Computed values

wurtzite aluminum nitride, aluminum-site iron, charge -1, spin 2, about Cs symmetry, nucleus: N with 3 Al at 1.84 to 1.85 Å and 1 Fe at 2.04 Å, 2.04 Å from the atom with the most spin, mean of 2 alike by r2SCAN on HSE06 geometries => quadrupolar coupling constant C_Q for nitrogen-14 -0.17 MHz, local spin population from Voronoi analysis 0.080 electrons
BN (F-43m), B on N's site, charge 0, spin 1, about Cs symmetry, nucleus: N with 4 B at 1.55 to 1.58 Å, 2.6 Å from the atom with the most spin, mean of 2 alike by r2SCAN on HSE06 geometries (remark: the ground state is unsure) => quadrupolar coupling constant C_Q for nitrogen-14 -0.25 MHz, local spin population from Voronoi analysis 0.047 electrons